DFT results

According to r2SCAN meta-GGA, CaPo in Fm-3m has a ΔH_f of -1.6 eV atom⁻¹.

According to r2SCAN meta-GGA, a (111̄)-oriented surface of RhSnS in P2₁/c (remark: may be polar) has a surface energy σ of 1.1 J m⁻².